Computed values

At the r2SCAN level, cleavage along a (111) plane doped with Pd at Cu sites in copper in Fm-3m (Pd areal density 4.52 nm⁻², i.e. 1 per 4 in-plane primitive cells, uncharged cell, interlayer spacing 2.06 Å at the cut) shows a rigid decohesion energy at an opening of 0.25 Å of 0.285 J m⁻², a rigid decohesion energy at an opening of 0.45 Å of 0.702 J m⁻², a rigid decohesion energy at an opening of 0.65 Å of 1.132 J m⁻², a rigid decohesion energy at an opening of 0.9 Å of 1.605 J m⁻², a rigid decohesion energy at an opening of 1.4 Å of 2.272 J m⁻² and a rigid decohesion energy at an opening of 2.2 Å of 2.789 J m⁻². According to r2SCAN, (111) cleavage with Li occupying interstitial sites on the fracture plane in silicon in Fd-3m (Li areal density 1.95 nm⁻², i.e. 1 per 4 in-plane primitive cells, uncharged cell, interlayer spacing 2.36 Å at the cut) has a rigid decohesion energy at an opening of 0.25 Å of 0.221 J m⁻², a rigid decohesion energy at an opening of 0.45 Å of 0.556 J m⁻², a rigid decohesion energy at an opening of 0.52 Å of 0.681 J m⁻², a rigid decohesion energy at an opening of 0.65 Å of 0.914 J m⁻², a rigid decohesion energy at an opening of 0.9 Å of 1.339 J m⁻² and a rigid decohesion energy at an opening of 1.4 Å of 2.037 J m⁻².